With ωB97M-V/SMD//B3LYP-D4, we obtain for the aqueous cleavage of the Si-H bond of SiH2(NH2)-H (a cluster model of hydrogen-rich nitride or polysilazane) by water (model with 3 extra explicit waters, reacting associatively in pure water) (remark: this method missed its lab check; probably overstates the barrier, as another protonated group would leave first) a contribution of the gas-phase electronic energy to Δ‡G at T = 25 °C of 131.4 kJ/mol, an implicit-solvent correction to the activation free energy at 25 °C of -25.2 kJ/mol, a contribution of the zero-point energy change to the free energy of activation at 25 °C of -8.5 kJ/mol, a ΔH_therm contribution to ΔG‡(25 °C) of -4.5 kJ/mol and an entropy correction (-TΔS) to the Gibbs activation energy at 25 °C of 9.5 kJ/mol. Calculations on the Si-Si bond of Si(OH)2-Si on an edge of an H-terminated ten-atom silicon cluster (a (100) surface model), oxidized by H2O2 in the presence of NH3 in water (+3 explicit H2O, [preassociated etchant] = 1 M, stepwise oxidation) with ωB97M-V/SMD//B3LYP-D4 (remark: this method missed its lab check) yield a contribution of the gas-phase electronic energy to Δ‡G at T = 25 °C of -16.4 kJ/mol, an implicit-solvent correction to the activation free energy at 25 °C of -16.0 kJ/mol, a contribution of the zero-point energy change to the free energy of activation at 25 °C of 14.2 kJ/mol, a ΔH_therm contribution to ΔG‡(25 °C) of -3.5 kJ/mol and an entropy correction (-TΔS) to the Gibbs activation energy at 25 °C of 67.2 kJ/mol. With ωB97M-V/SMD//B3LYP-D4, we obtain for water attack on the Si-O linkage in the SiF3-OSiH3 cluster (a model of SiO2), assisted by acetic acid, in aqueous solution (associative pathway, 3 additional explicit waters, etchant concentration 1 mol/L) (remark: this method missed its lab check) a contribution of the gas-phase electronic energy to Δ‡G at T = 25 °C of 21.7 kJ/mol, an implicit-solvent correction to the activation free energy at 25 °C of -57.2 kJ/mol, a contribution of the zero-point energy change to the free energy of activation at 25 °C of 6.8 kJ/mol, a ΔH_therm contribution to ΔG‡(25 °C) of -2.3 kJ/mol and an entropy correction (-TΔS) to the Gibbs activation energy at 25 °C of 59.1 kJ/mol. With ωB97M-V/SMD//B3LYP-D4, we obtain for the aqueous cleavage of the Ge-Si bond of GeH2(OH)-SiH3 (a cluster model of SiGe) by HF2⁻ with NH4⁺ (3 further explicit waters, etchant at 1 mol/L, its parts already together, direct path with no adduct) (remark: this method missed its lab check; ωB97M-V's barriers for Ge and SiGe are far above those from measured etch rates) a contribution of the gas-phase electronic energy to Δ‡G at T = 25 °C of 81.2 kJ/mol, an implicit-solvent correction to the activation free energy at 25 °C of 14.6 kJ/mol, a contribution of the zero-point energy change to the free energy of activation at 25 °C of 3.4 kJ/mol, a ΔH_therm contribution to ΔG‡(25 °C) of 0.2 kJ/mol and an entropy correction (-TΔS) to the Gibbs activation energy at 25 °C of 51.1 kJ/mol. Calculations on Si-O bond cleavage in Si(OH)3-OH by H3PO4 in aqueous solution (associative pathway, 6 additional explicit waters, etchant concentration 1 mol/L) with ωB97M-V/SMD//B3LYP-D4 (remark: this method missed its lab check) yield a contribution of the gas-phase electronic energy to Δ‡G at T = 25 °C of -20.6 kJ/mol, an implicit-solvent correction to the activation free energy at 25 °C of 16.3 kJ/mol, a contribution of the zero-point energy change to the free energy of activation at 25 °C of 9.8 kJ/mol, a ΔH_therm contribution to ΔG‡(25 °C) of -5.6 kJ/mol and an entropy correction (-TΔS) to the Gibbs activation energy at 25 °C of 66.4 kJ/mol. Calculations on the aqueous Si(OH)2F-OSi(OH)3 + HF reaction (Si–O cleavage, SiO2 cluster model) (with 1 more explicit water and 1 M etchant, adduct-forming associative path) with ωB97M-V/SMD//B3LYP-D4 (remark: this method missed its lab check) yield a contribution of the gas-phase electronic energy to Δ‡G at T = 25 °C of -4.3 kJ/mol, an implicit-solvent correction to the activation free energy at 25 °C of -0.5 kJ/mol, a contribution of the zero-point energy change to the free energy of activation at 25 °C of 10.3 kJ/mol, a ΔH_therm contribution to ΔG‡(25 °C) of -4.9 kJ/mol and an entropy correction (-TΔS) to the Gibbs activation energy at 25 °C of 54.2 kJ/mol. Calculations on the aqueous cleavage of the Ge-O bond of Ge(OH)3-OGe(OH)3 (a cluster model of GeO2) by acid hydrolysis with H3O⁺ (1 further explicit water, etchant at 1 mol/L, associative path) with ωB97M-V/SMD//B3LYP-D4 (remark: this method missed its lab check; with so few waters the barrier may be far off) yield a contribution of the gas-phase electronic energy to Δ‡G at T = 25 °C of -111.6 kJ/mol, an implicit-solvent correction to the activation free energy at 25 °C of 101.8 kJ/mol, a contribution of the zero-point energy change to the free energy of activation at 25 °C of 11.7 kJ/mol, a ΔH_therm contribution to ΔG‡(25 °C) of -2.7 kJ/mol and an entropy correction (-TΔS) to the Gibbs activation energy at 25 °C of 51.4 kJ/mol. Calculations on aq. H2O2 oxidation of Zn(OH)(H2O)2-SeH (Zn-Se bond, ZnSe cluster model) (3 additional explicit water molecules, 1 M etchant, stepwise oxidation) with ωB97M-V/SMD//B3LYP-D4 (remark: this method missed its lab check; probably too high, as this functional overestimates saddles with a long O-O bond; the metal has fewer neighbors than in many solids, so may react far more easily than its film; the metal may hold too few waters; ωB97M-V's barriers on metals are below measured ones) yield a contribution of the gas-phase electronic energy to Δ‡G at T = 25 °C of 125.9 kJ/mol, an implicit-solvent correction to the activation free energy at 25 °C of 0.5 kJ/mol, a contribution of the zero-point energy change to the free energy of activation at 25 °C of -9.8 kJ/mol, a ΔH_therm contribution to ΔG‡(25 °C) of 0.7 kJ/mol and an entropy correction (-TΔS) to the Gibbs activation energy at 25 °C of -0.3 kJ/mol. Calculations on the aqueous cleavage of the Si-Si bond of SiH-Si at a corner of a ten-atom cage cut from silicon and capped with H, as on a (111) face (a cluster model of silicon) by F⁻ with NH4⁺ (with 3 extra waters treated explicitly, 1 mol L⁻¹ preassembled etchant, direct pathway involving no adduct) with ωB97M-V/SMD//B3LYP-D4 (remark: this method missed its lab check; rough, as its top isn't a saddle; B3LYP-D4 and ωB97M-V disagree, so the saddle may be misplaced) yield a contribution of the gas-phase electronic energy to Δ‡G at T = 25 °C of 53.1 kJ/mol, an implicit-solvent correction to the activation free energy at 25 °C of 1.3 kJ/mol, a contribution of the zero-point energy change to the free energy of activation at 25 °C of 3.0 kJ/mol, a ΔH_therm contribution to ΔG‡(25 °C) of 2.7 kJ/mol and an entropy correction (-TΔS) to the Gibbs activation energy at 25 °C of 50.2 kJ/mol. Calculations on the corner-site SiF-Si bond of a Si10 cluster model of H-terminated Si(111), oxidized in water by ClO⁻ (3 additional explicit water molecules, 1 M etchant, stepwise oxidation) with ωB97M-V/SMD//B3LYP-D4 (remark: this method missed its lab check; the vibrations don't confirm a saddle; only the oxidant's O transfer was searched, and its Cl transfer may be much faster) yield a contribution of the gas-phase electronic energy to Δ‡G at T = 25 °C of -75.3 kJ/mol, an implicit-solvent correction to the activation free energy at 25 °C of 48.7 kJ/mol, a contribution of the zero-point energy change to the free energy of activation at 25 °C of 8.5 kJ/mol, a ΔH_therm contribution to ΔG‡(25 °C) of -1.9 kJ/mol and an entropy correction (-TΔS) to the Gibbs activation energy at 25 °C of 60.9 kJ/mol. Calculations on the Ga-O bond-breaking step in the aqueous HCl etching of In, Ga, Zn or Sn oxide (e.g. IGZO or ITO, modeled by the Ga(OH)2(H2O)-OIn(OH)2(H2O) cluster) (1 M pre-complexed etchant, +3 explicit H2O, new metal-ligand bond forms first) with ωB97M-V/SMD//B3LYP-D4 (remark: this method missed its lab check; the metal has fewer neighbors than in many solids, so may react far more easily than its film; the metal may hold too few waters; ωB97M-V's barriers on metals are below measured ones; forms with a further bridge, which can be much lower, were left out) yield a contribution of the gas-phase electronic energy to Δ‡G at T = 25 °C of 64.0 kJ/mol, an implicit-solvent correction to the activation free energy at 25 °C of -27.6 kJ/mol, a contribution of the zero-point energy change to the free energy of activation at 25 °C of -4.9 kJ/mol, a ΔH_therm contribution to ΔG‡(25 °C) of 1.2 kJ/mol and an entropy correction (-TΔS) to the Gibbs activation energy at 25 °C of -2.6 kJ/mol. With ωB97M-V/SMD//B3LYP-D4, we obtain for the aqueous cleavage of the Si-C bond of Si(OH)2F-CH3 (a cluster model of a low-k organosilicate) by water (helped by ethylenediamine) (3 further explicit waters, etchant at 1 mol/L, associative path) (remark: this method missed its lab check) a contribution of the gas-phase electronic energy to Δ‡G at T = 25 °C of 56.9 kJ/mol, an implicit-solvent correction to the activation free energy at 25 °C of 17.1 kJ/mol, a contribution of the zero-point energy change to the free energy of activation at 25 °C of 1.7 kJ/mol, a ΔH_therm contribution to ΔG‡(25 °C) of -2.9 kJ/mol and an entropy correction (-TΔS) to the Gibbs activation energy at 25 °C of 59.2 kJ/mol.